- Cu3Mo2O9 in P-1: PBEsol+DMFT maximum PM-phase persistent d-shell moment 0.858 μ_B, instantaneous d-shell moment (maximum over sites) 0.945 μ_B